DFT results

3C-SiC in F-43m, Ta on C's site, charge +3, Ta relaxed off the site, like an interstitial beside a vacancy, no free-carrier scattering, 1e20 defects/cm³, 300 K, relaxation-time approximation
functional: r2SCAN + T-matrix and Boltzmann transport
remark: this method missed its lab check on dopants that give free carriers; the defect's scattering is probably a little low; may not be converged in the phonon mesh
phonon frequency (below which 50% of the heat is carried): 1.7 THz
phonon mean free path (below which 50% of the heat is carried): 2100 nm

cubic diamond (C), As_i center, defect density 1e20 cm-3, +1 charge state, 2 unpaired spins, 300 K, BTE-RTA, electron-phonon scattering not included
functional: r2SCAN + T-matrix and Boltzmann transport
remark: this method missed its lab check on dopants that give free carriers; leaves out scattering by the defect's spin or reorientation
phonon frequency (below which 50% of the heat is carried): 8.1 THz
phonon mean free path (below which 50% of the heat is carried): 130 nm

diamond cubic Si in Fd-3m, Zn on Si's site, charge -2, no free-carrier scattering, 1e20 defects/cm³, 300 K, relaxation-time approximation
functional: r2SCAN + T-matrix and Boltzmann transport
remark: this method missed its lab check on dopants that give free carriers
phonon frequency (below which 50% of the heat is carried): 1.6 THz
phonon mean free path (below which 50% of the heat is carried): 1500 nm